Computed values

ZnInF₆ in R-3, no. 148 was studied in r2SCAN+rVV10+SOC, where its density of states within about 0.2 eV of the Fermi energy equals 0.852 states/eV per atom. Within BEEF-vdW, Fe2NiTe2 in Ibam is found to have a density of states within about 0.2 eV of the Fermi energy of 0.964 states/eV per atom, a spin polarization ratio near the Fermi energy of -21.24 % and a maximum site-projected spin moment of 2.633 Bohr magnetons.